Computed values

formula, case, theory, ⟨r(Ce–O_carboxyl)⟩ [Å], average Ce–O distance to the coordinated water molecules [Å], number of hydrogen bonds accepted from the solute by outer-shell water molecules, number of HOH···solute hydrogen bonds from the outer waters
water-solvated [Ce(C3H2O4)2(H2O)4] complex, "square antiprismatic, singlet, ligand bound by 4 carboxyl O; ligand, in any protonation state: malonate", B3LYP-D4/C-PCM with 12 explicit outer waters, 2.302, 2.487, 7, 6